Computed values

At the r2SCAN level, SrCo12B6 [R-3m] shows an electronic DOS at the Fermi energy of 0.47 per eV per atom.